Calculated properties

Formula	Symmetry	Case	Theory	Remark	Result
rhombohedral NaClF₆	R3̄m, No. 166	-	LDA	-	V/N 12.9 Å3/atom
hexagonal ZnPbSi₄N₂	P6̄m2, No. 187	-	r2SCAN+rVV10	-	V/N 16.3 Å3/atom
Ag8Co	I4/mmm	-	SevenNet-l3i5 (machine-learned potential)	not the ground state	lowest ω_opt(Γ) (< 0 if imaginary) 86.82 cm⁻¹
trigonal In₃Ag₂Co₂Sb₃	P3m1, No. 156	-3.6% uniaxial deformation along [11̄00]	HSEsol+SOC	doubtful	E_strain 5.316 meV per atom
tetragonal CuTa₂O₆	P4₂/mnm, No. 136	-1.5% uniaxial deformation along [110]	r2SCAN	-	mean transverse normal strain 0.774 %
tetragonal Mg₂HgZn₂Se₅	I4̄m2, No. 119	-	r2SCAN	-	V/N 25.4 Å3/atom
orthorhombic Hg₂MnPN₄	Fmm2, No. 42	-	PBEsol	-	G_Hill 51.92 GPa; Hill Young's modulus EH 140.5 GPa; highest phonon frequency at q = 0 for the cell used in the calculation 838.4 cm⁻¹; maximum local spin moment 3.179 μ_B; Poisson's ratio νH in the Hill approximation 0.353; longitudinal sound velocity vl (polycrystalline) 5.060 km/s
orthorhombic Mn₂FeCo₄Ni₅	Pmm2, No. 25	+1.5% (001) biaxial strain	PBEsol	-	density of electronic states g(E) within roughly 0.4 eV on either side of the Fermi level 1.249 states/eV per atom; spin polarisation near the Fermi level 3.24 %; maximum local spin moment 2.808 μ_B; E_strain 3.669 meV per atom; average of the two in-plane principal stresses (tension taken as positive) 3.595 GPa
rhombohedral YSc₂Al₂N₅	R3m, No. 160	-	HSEsol	-	calculated band gap Eg 1.26 eV
Au	Fm-3m	+1.5% biaxial strain in the (111) plane	r2SCAN	-	density of electronic states g(E) within roughly 0.2 eV on either side of the Fermi level 0.271 states/eV per atom; ⟨vF⟩ 14.25 10⁵ m/s; average of the two in-plane principal stresses (tension taken as positive) 1.145 GPa
hexagonal La₃CuPbS₇	P6₃, No. 173	-	sX-LDA	-	calculated smallest valence-to-conduction band gap at the same k-point 1.705 eV
tetragonal Ta₄Os₂NiPdSn₄	I4̄, No. 82	-	r2SCAN+rVV10	-	CBM effective mass 0.67 m_e